PBEsol+DMFT predicts that Au2Ti3Zr3 [R32] has a highest long-lived on-site d-electron moment in the paramagnetic (PM) phase of 0.203 μ_B and a max. instantaneous d moment of 1.657 μ_B. PBEsol+DMFT gives Al3MnRh2 [P4/mmm] ((001) in-plane biaxial strain of -1.5%) a highest long-lived on-site d-electron moment in the paramagnetic (PM) phase of 2.456 μ_B and a max. instantaneous d moment of 2.888 μ_B. PBEsol+DMFT predicts that Al3Fe4Mn2Sn3 [Imm2] has a highest long-lived on-site d-electron moment in the paramagnetic (PM) phase of 2.689 μ_B and a max. instantaneous d moment of 3.045 μ_B. PBEsol+DMFT predicts that TaAlCo4 [F-43m] has a highest long-lived on-site d-electron moment in the paramagnetic (PM) phase of 0.232 μ_B, a max. instantaneous d moment of 1.452 μ_B and a quasiparticle mass enhancement of 1.444.